Computed values

r²SCAN+rVV10 gives a perovskite SrTiO₃/SrSnO₃ (110) superlattice (1/1 periodicity in cation planes, mechanically free, P21 space group, pseudocubic axes chosen so that a ≤ b) (remark: this method missed its lab check; omits the quantum motion that keeps real SrTiO3 non-polar) a soft-mode frequency along the a axis of 117 1/cm, a polar soft-mode frequency ωSM along b of 104 1/cm, a soft-mode frequency along the c axis of 145 1/cm, a ratio of the soft-mode dielectric strength to the ionic permittivity along a of 0.20, a proportion of the ionic dielectric response along b arising from the soft phonon of 0.14 and a soft-mode fraction of the ionic dielectric constant along c of 0.21.

r²SCAN+rVV10 gives rutile TiO2 with 1 Zn for Ti and 2 interstitial H in 16 formula units (lowest arrangement found, stress-free, space group P-1, the ideal rutile cell's axes a ≤ b) (remark: this method missed its lab check; the rutile cell can't hold a distortion that may lower it; functionals disagree on whether it's polar; undoped rutile TiO2 comes out much too soft) a soft-mode frequency along the a axis of 122 1/cm, a polar soft-mode frequency ωSM along b of 65 1/cm, a soft-mode frequency along the c axis of 44 1/cm, a ratio of the soft-mode dielectric strength to the ionic permittivity along a of 0.13, a proportion of the ionic dielectric response along b arising from the soft phonon of 0.28 and a soft-mode fraction of the ionic dielectric constant along c of 0.50.

DFT (LDA) predicts that perovskite CaTiO₃ with 1 substitutional In_Ti and 1 interstitial H in 8 formula units (stress-free P1 cell, most stable ordering found, pseudocubic frame with a ≤ b ≤ c) (remark: the same calculation in r2SCAN+rVV10 missed its lab check; the cell is polar, so this may be a frozen ferroelectric's response) has a soft-mode frequency along the a axis of 120 1/cm, a polar soft-mode frequency ωSM along b of 73 1/cm, a soft-mode frequency along the c axis of 73 1/cm, a ratio of the soft-mode dielectric strength to the ionic permittivity along a of 0.23, a proportion of the ionic dielectric response along b arising from the soft phonon of 0.35 and a soft-mode fraction of the ionic dielectric constant along c of 0.32.

DFT-PBEsol gives ZnO:Be (rock salt, 4 Be_Zn in 16 f.u.) (SQS, no configurational averaging, zero stress, space group: P1, pseudocubic axes: a ≤ b ≤ c) (remark: the same calculation in r2SCAN+rVV10 missed its lab check; the rock-salt cell is probably only metastable; the rock-salt cell is far from its ideal form; functionals give different forms of the rock-salt cell) a soft-mode frequency along the a axis of 54 1/cm, a polar soft-mode frequency ωSM along b of 66 1/cm, a soft-mode frequency along the c axis of 54 1/cm, a ratio of the soft-mode dielectric strength to the ionic permittivity along a of 0.17, a proportion of the ionic dielectric response along b arising from the soft phonon of 0.31 and a soft-mode fraction of the ionic dielectric constant along c of 0.15.

DFT-PBEsol gives rutile TiO2 with 1 Sc for Ti and 1 Cl for O in 16 formula units (lowest arrangement found, stress-free, space group Cm, the ideal rutile cell's axes a ≤ b) (remark: the same calculation in r2SCAN+rVV10 missed its lab check; the rutile cell can't hold a distortion that may lower it; the cell is polar, so this may be a frozen ferroelectric's response; undoped rutile TiO2 comes out much too soft) a soft-mode frequency along the a axis of 63 1/cm, a polar soft-mode frequency ωSM along b of 63 1/cm, a soft-mode frequency along the c axis of 75 1/cm, a ratio of the soft-mode dielectric strength to the ionic permittivity along a of 0.26, a proportion of the ionic dielectric response along b arising from the soft phonon of 0.26 and a soft-mode fraction of the ionic dielectric constant along c of 0.32.

DFT (LDA) gives (Ti, Li)-codoped rock-salt MgO (2 Ti and 4 Li replacing Mg, 16 formula units) (most favorable arrangement found, cell and ions relaxed, space group C2/m, referred to pseudo-cubic axes a ≤ b ≤ c) (remark: the same calculation in r2SCAN+rVV10 missed its lab check) a soft-mode frequency along the a axis of 259 1/cm, a polar soft-mode frequency ωSM along b of 259 1/cm, a soft-mode frequency along the c axis of 199 1/cm, a ratio of the soft-mode dielectric strength to the ionic permittivity along a of 0.10, a proportion of the ionic dielectric response along b arising from the soft phonon of 0.10 and a soft-mode fraction of the ionic dielectric constant along c of 0.20.

DFT (LDA) predicts that W-doped rutile TiO₂ (2 W on Ti sites and 1 Ti vacancy per 16 formula units) (lowest arrangement found, stress-free, space group Fmmm, the ideal rutile cell's axes a ≤ b) (remark: the same calculation in r2SCAN+rVV10 missed its lab check; functionals disagree on whether it's polar; undoped rutile TiO2 comes out much too soft) has a soft-mode frequency along the a axis of 143 1/cm, a polar soft-mode frequency ωSM along b of 143 1/cm, a soft-mode frequency along the c axis of 68 1/cm, a ratio of the soft-mode dielectric strength to the ionic permittivity along a of 0.37, a proportion of the ionic dielectric response along b arising from the soft phonon of 0.37 and a soft-mode fraction of the ionic dielectric constant along c of 0.61.

DFT (LDA) gives NaTaO₃ (perovskite) ((110) film at +2% biaxial strain, space group Pna21, pseudocubic axes a ≤ b) (remark: the same calculation in r2SCAN+rVV10 missed its lab check; functionals disagree on how polar it is; the cell is polar, so this may be a frozen ferroelectric's response; r2SCAN+rVV10 missed a lab check of how strain shifts anatase's soft mode; the soft mode is very sensitive to the pseudopotentials) a soft-mode frequency along the a axis of 93 1/cm, a polar soft-mode frequency ωSM along b of 93 1/cm, a soft-mode frequency along the c axis of 39 1/cm, a ratio of the soft-mode dielectric strength to the ionic permittivity along a of 0.24, a proportion of the ionic dielectric response along b arising from the soft phonon of 0.24 and a soft-mode fraction of the ionic dielectric constant along c of 0.97.